DFT results

Task: estimate the r2SCAN result for LaMgSi₂Zn₂ (space group P3̄m1, no. 164).
Answer: interband ε2 (3 eV) 23 and interband ε2 (5 eV) 8.3

Q: What does HSE06 give for Mg₁₄NiO₁₆Sr (space group P4/mmm, no. 123)?
A: The theoretical band gap is 4.65 eV.

Task: estimate the HSE06 result for CsCu₂Sb₂Y (space group P3̄m1, no. 164).
Answer: theoretical band gap 0.00 eV

Task: estimate the r²SCAN+U result for Cl₂CrFGa (space group P4/mmm, no. 123).
Answer: Neel temperature 33 K, mean field temperature 96 K, Curie Weiss temperature -53 K, magnon bandwidth 15 meV, fastest magnon speed 5.8 km/s and slowest magnon speed 0.57 km/s

Q: What does r2SCAN give for Ba₂Cu₆GaPt (space group R3̄m, no. 166)?
A: The permittivity at 633 nm (ε1) is -6.1 and the permittivity at 633 nm (ε2) is 16.

Task: estimate the r²SCAN+rVV10 result for As₄TeY₅ (space group C2/m, no. 12).
Answer: reflectance (450 nm) 36 %, reflectance (550 nm) 35 %, reflectance (633 nm) 32 % and reflectance (650 nm) 32 %

Q: What does r2SCAN give for BaN₃W (space group P2, no. 3)?
A: The electron mass (at 18° from the normal to the bc plane) is 0.28 m_e, the electron mass (at 18° from c) is 0.89 m_e and the electron mass (along b) is 3.8 m_e.

Q: What does HSE06 give for BrF₃Mn₂ (space group P3̄m1, no. 164)?
A: The sizes of the largest moments within atomic spheres (Mn) is 4.33 μB.